Calculated properties

| Compound | Case | Theory | Remark | 2D density of Hf(film)···Ru(electrode) close contacts [per nm²] | min. contact length (film Hf to electrode Ru) [angstrom] | Average Hf(film)–Ru(electrode) bond length [angstrom] |
|---|---|---|---|---|---|---|
| short-circuited Ru(0001)/Hf0.5Zr0.5O2(111)/Ru(0001) capacitor with a polar Pca2_1 film | 6 cation planes thick, ordered alloy, hcp Ru strained to fit the film, abrupt single-domain model, polarization counted from cubic fluorite, with 1 O removed for each outermost cation at its top interface, polarized away from the top interface, at the interface that the polarization points toward | r2SCAN+rVV10 | not checked against measurements | 13.3 | 2.97 | 3.28 |